We ran DFT-PBE on InGa2N3 [P3m1] (+2.4% uniaxial strain along [1-100]) and found that its m_e* is 0.08 m_0.

We ran DFT-PBE on Ga₂AlScN₄ [No. 160] and found that its m_e* is 0.37 m_0.